{"formula": "ullmannite-type BiIrSe", "xc": "r²SCAN+rVV10", "lattice thermal conductivity in its best direction at 300 K by the Boltzmann equation in r2SCAN [W/(m K)]": 13.93, "rise in the lattice thermal conductivity in r2SCAN with dispersion forces at 300 K with one isotope of each element [%]": 0.7}
{"formula": "trigonal Mg2In2SeS4", "sg": "P-3m1", "xc": "r²SCAN+rVV10", "lattice thermal conductivity in its best direction at 300 K by the Boltzmann equation in r2SCAN [W/(m K)]": 9.02}
{"formula": "orthorhombic In2TiO5", "sg": "Pnma", "xc": "r²SCAN", "lattice thermal conductivity in its best direction at 300 K by the Boltzmann equation in r2SCAN [W/(m K)]": 5.90}
{"formula": "BiScS3", "sg": "R3c", "xc": "r²SCAN+rVV10", "lattice thermal conductivity in its best direction at 300 K by the Boltzmann equation in r2SCAN [W/(m K)]": 2.99}
{"formula": "Cd3Te2S", "sg": "P3m1", "xc": "r²SCAN", "lattice thermal conductivity in its best direction at 300 K by the Boltzmann equation in r2SCAN [W/(m K)]": 3.77}
{"formula": "cubic Mg3SbN", "sg": "Pm-3m", "xc": "r²SCAN", "lattice thermal conductivity in its best direction at 300 K by the Boltzmann equation in r2SCAN [W/(m K)]": 8.80}
{"formula": "orthorhombic ZnGaAlO4", "sg": "Imma", "xc": "r²SCAN", "lattice thermal conductivity in its best direction at 300 K by the Boltzmann equation in r2SCAN [W/(m K)]": 24.50}
{"formula": "rhombohedral TlYTe2", "sg": "R-3m", "xc": "r²SCAN+rVV10", "lattice thermal conductivity in its best direction at 300 K by the Boltzmann equation in r2SCAN [W/(m K)]": 1.42}
{"formula": "rhombohedral ordered CdTe0.5Se0.5", "sg": "R3m", "xc": "r²SCAN+rVV10", "lattice thermal conductivity in its best direction at 300 K by the Boltzmann equation in r2SCAN [W/(m K)]": 3.56}
{"formula": "rhombohedral ordered ZnSe0.8S0.2", "sg": "R3m", "xc": "r²SCAN", "lattice thermal conductivity in its best direction at 300 K by the Boltzmann equation in r2SCAN [W/(m K)]": 15.72}
{"formula": "monoclinic Cu2HgGeSeS3", "sg": "Cm", "xc": "r²SCAN", "lattice thermal conductivity in its best direction at 300 K by the Boltzmann equation in r2SCAN [W/(m K)]": 1.80}
{"formula": "Cd2ZnS3", "sg": "Imm2", "xc": "r²SCAN", "lattice thermal conductivity in its best direction at 300 K by the Boltzmann equation in r2SCAN [W/(m K)]": 10.99}
{"formula": "tetragonal Ga2SiTe", "sg": "I-42d", "xc": "r²SCAN", "lattice thermal conductivity in its best direction at 300 K by the Boltzmann equation in r2SCAN [W/(m K)]": 12.30}
{"formula": "wurtsalt ZnZrN2", "sg": "P3m1", "xc": "r²SCAN", "lattice thermal conductivity in its best direction at 300 K by the Boltzmann equation in r2SCAN [W/(m K)]": 8.25}
{"formula": "orthorhombic Sr3AlP3", "sg": "Cmce", "xc": "r²SCAN+rVV10", "lattice thermal conductivity in its best direction at 300 K by the Boltzmann equation in r2SCAN [W/(m K)]": 2.88}
{"formula": "tetragonal ordered AlAs0.5P0.5", "sg": "P-4m2", "xc": "r²SCAN", "lattice thermal conductivity in its best direction at 300 K by the Boltzmann equation in r2SCAN [W/(m K)]": 69.50}
{"formula": "Zn4BeS5", "sg": "I-4m2", "xc": "r²SCAN", "lattice thermal conductivity in its best direction at 300 K by the Boltzmann equation in r2SCAN [W/(m K)]": 21.52, "rise in the lattice thermal conductivity in r2SCAN at 300 K with one isotope of each element [%]": 5.8}
{"formula": "monoclinic Cu2ZnGeTeS3", "sg": "Cm", "xc": "r²SCAN+rVV10", "lattice thermal conductivity in its best direction at 300 K by the Boltzmann equation in r2SCAN [W/(m K)]": 7.92}
{"formula": "chalcopyrite CuInS2", "sg": "I-42d", "case": "temperature: 300", "xc": "r²SCAN+rVV10", "lattice thermal conductivity in its best direction at 300 K by the Boltzmann equation in r2SCAN [W/(m K)]": 10.58, "mean lattice thermal conductivity with one isotope of each element at 300 K by the Boltzmann equation in r2SCAN [W/(m K)]": 9.96, "share of the heat-carrying phonons' scattering that is by four-phonon collisions at 300 K by the Boltzmann equation in r2SCAN [%]": 22.1, "free path beyond which half of the heat is carried at 300 K by the Boltzmann equation in r2SCAN [nm]": 169.0, "lattice thermal conductivity along a at 300 K by the Boltzmann equation in r2SCAN [W/(m K)]": 9.59, "lattice thermal conductivity along b at 300 K by the Boltzmann equation in r2SCAN [W/(m K)]": 9.59, "observed": "thermal conductivity 0.037 W/(cm K) (chalcopyrite)"}
{"formula": "In2GeS", "sg": "I-42d", "xc": "r²SCAN", "lattice thermal conductivity in its best direction at 300 K by the Boltzmann equation in r2SCAN [W/(m K)]": 8.16}
{"formula": "orthorhombic FeSi2", "sg": "Cmce", "xc": "r²SCAN", "lattice thermal conductivity in its best direction at 300 K by the Boltzmann equation in r2SCAN [W/(m K)]": 27.23, "share of the lattice thermal conductivity in r2SCAN at 300 K that is left in grains of 50 nm [%]": 49}
{"formula": "CaY2Te4", "sg": "Pnma", "case": "temperature: 300", "xc": "r²SCAN", "lattice thermal conductivity in its best direction at 300 K by the Boltzmann equation in r2SCAN [W/(m K)]": 2.39, "mean lattice thermal conductivity with one isotope of each element at 300 K by the Boltzmann equation in r2SCAN [W/(m K)]": 1.69, "share of the heat-carrying phonons' scattering that is by four-phonon collisions at 300 K by the Boltzmann equation in r2SCAN [%]": 6.7, "free path beyond which half of the heat is carried at 300 K by the Boltzmann equation in r2SCAN [nm]": 22.0, "lattice thermal conductivity along a at 300 K by the Boltzmann equation in r2SCAN [W/(m K)]": 1.42, "lattice thermal conductivity along b at 300 K by the Boltzmann equation in r2SCAN [W/(m K)]": 2.39}
{"formula": "orthorhombic Ca2SnSe4", "sg": "Cmmm", "xc": "r²SCAN+rVV10", "lattice thermal conductivity in its best direction at 300 K by the Boltzmann equation in r2SCAN [W/(m K)]": 6.41, "share of the lattice thermal conductivity in r2SCAN with dispersion forces at 300 K that is left in grains of 50 nm [%]": 66.4}
{"formula": "monoclinic Sr2La2O5", "sg": "C2/c", "case": "temperature: 300", "xc": "r²SCAN", "lattice thermal conductivity in its best direction at 300 K by the Boltzmann equation in r2SCAN [W/(m K)]": 4.74, "mean lattice thermal conductivity with one isotope of each element at 300 K by the Boltzmann equation in r2SCAN [W/(m K)]": 3.04, "share of the heat-carrying phonons' scattering that is by four-phonon collisions at 300 K by the Boltzmann equation in r2SCAN [%]": 10.4, "free path beyond which half of the heat is carried at 300 K by the Boltzmann equation in r2SCAN [nm]": 8.8, "lattice thermal conductivity along a at 300 K by the Boltzmann equation in r2SCAN [W/(m K)]": 4.74, "lattice thermal conductivity along b at 300 K by the Boltzmann equation in r2SCAN [W/(m K)]": 2.52}